Calculated properties

amorphous SiO2 film surface with an areal OH density of 4.1/nm², full inhibitor layer of pinacolborane (bound by HBpin + H* → BC6H12O2* + H2), lateral cell area 1.45 nm², 2.8 molecules per square nanometre; HSE06-D3(BJ)//r²SCAN+rVV10 (remark: r2SCAN+rVV10 missed its lab check on layers' densities and losses; one patch of a glass that a learned potential made; sensitive to the site; the slab has a lower form; this layer may not form); average energy change of the reaction per molecule: -1.28 eV; ΔE_rxn for re-adsorbing the most weakly bound molecule: -0.90 eV